- HfGeO4 (I41/a), element: O, temperature: 1200, vacancies: 2: PET-MAD, by classical dynamics activation energy of O's diffusion with 2% of its sites empty, in dynamics under a universal potential 0.67 eV